Computed values

Compound, Space group, System, Method, Calculated energy band gap [eV]
LaFeIrSi₂, "I4̄m2, tetragonal", "(1 0 0) surface, film 10.2 angstroms in thickness", HSE06 hybrid DFT, 0.00